r²SCAN+D3(BJ)-ATM gives an As-for-Se substitution (As_{Se}) (site 4 of 5) in ordered Hf0.5Zr0.5S0.75Se1.25 [P1] (sublattice concentration 1/10) (remark: doubtful: it includes the strain energy of another functional's geometry) a substitution energy of 2.3 eV. r²SCAN gives a Ni-for-Pd substitution (Ni_{Pd}) in TaPd2 [Immm] (sublattice concentration 1/18) a substitution energy of 0.5 eV. PET-OMat-S (machine-learned potential) gives a Si-for-Ga substitution (Si_{Ga}) (next to 1 As and 3 P) in Ga6P2As3Sb [Pm] (sublattice concentration 1/12) a substitution energy of 1.2 eV. r²SCAN+SOC predicts that Ga substituting for Cd in chalcopyrite CdGeAs2 [I-42d] (1 in 8) (remark: doubtful: it includes the strain energy of another functional's geometry) has a substitution energy of 0.4 eV. r²SCAN gives a Sn-for-Bi substitution (Sn_{Bi}) in KP2BiSe6 [P21] (sublattice concentration 1/4) a substitution energy of 0.7 eV. PBEsol predicts that a Te-for-Cl substitution (Te_{Cl}) (site 3 of 4) in SrCl4 [P-1] (sublattice concentration 1/24) has a substitution energy of 0.8 eV. optB88-vdW gives Sn substituting for Si (5-fold site) in SrPdSi3 [I4mm] (1 in 27) (remark: doubtful: it includes the strain energy of another functional's geometry) a substitution energy of 0.4 eV. PET-OMat-S (machine-learned potential) predicts that a Pd-for-Pt substitution (Pd_{Pt}) in Ta3Pt [Pm-3n] (sublattice concentration 1/8) has a substitution energy of 1.2 eV. optB88-vdW predicts that a Mo-for-Zr substitution (Mo_{Zr}) (next to 6 Au and 4 Pt) in Zr2PtAu3 [P4mm] (sublattice concentration 1/8) (remark: doubtful: it includes the strain energy of another functional's geometry) has a substitution energy of 3.3 eV. SevenNet-0 (machine-learned potential) predicts that Bi substituting for Sb in MgPd2Sb [Fm-3m] (1 in 8) has a substitution energy of 0.5 eV. vdW-DF-cx gives Ga substituting for W in HfWSi [Pnma] (1 in 8) (remark: doubtful: it includes the strain energy of another functional's geometry) a substitution energy of 1.1 eV. PET-OMat-S (machine-learned potential) predicts that a Hf-for-Ta substitution (Hf_{Ta}) in KTaO3 [C2/m] (sublattice concentration 1/6) has a substitution energy of 0.3 eV. r²SCAN gives a Hg-for-Au substitution (Hg_{Au}) in PdAu [R-3m] (sublattice concentration 1/16) (remark: doubtful) a substitution energy of -0.2 eV. optB88-vdW gives a Re-for-Al substitution (Re_{Al}) in B2 RuAl [Pm-3m] (sublattice concentration 1/16) (remark: doubtful: it includes the strain energy of another functional's geometry) a substitution energy of 1.0 eV. SevenNet-l3i5 (machine-learned potential) predicts that a Zr-for-Co substitution (Zr_{Co}) in inverse Heusler Fe2CoGe (sublattice concentration 1/8) has a substitution energy of 0.5 eV. rMS-RPBEl gives an I-for-Te substitution (I_{Te}) in rocksalt GaTe [Fm-3m] (sublattice concentration 1/16) (remark: doubtful: it includes the strain energy of another functional's geometry) a substitution energy of 0.5 eV.